- GaAl₄N₅ (Cm), point defect Fᵢ[0], supercell size: 50 atoms: MS0 largest on-site spin moment 0.133 μ_B